Computed values

Q: What does r2SCAN give for As replacing Ga near the interface between a HfO2 overlayer and GaAs(110) (GaAs side of interface 2 (lower (110) face, against HfO2), 1.1 Å deep, coordinated by 3 As + 1 O) (remark: one site in one model; a metastable level in HSE06; includes a wider rearrangement of the stack; the defect moves or rebonds away from this site; not converged with the cell's size; the same calculation in HSE06 missed its lab check)?
A: The Fermi level position above the GaAs VBM where the stable charge state changes between -1 and -2 is 0.40 eV.